First-principles data

BaPtGe3 in I4mm by r2SCAN => net magnetic moment 0.0 μB/atom